DFT results

Compound	Symmetry	Method	ΔE_coh (DMC − DFT) [eV per atom]
Be19SiO2N10	#194	diffusion Monte Carlo on cohesion (with LDA's fixed nodes, against r2SCAN)	-0.26